crystal & space group & theory & formation energy [eV/atom] & experimental value \\
\hline
ZnAs$_2$ & I4$_1$22 & DFT (PBEsol) & -0.1 & ZnAs2 (P21/c): formation enthalpy -10 kcal/mol (298 K) \\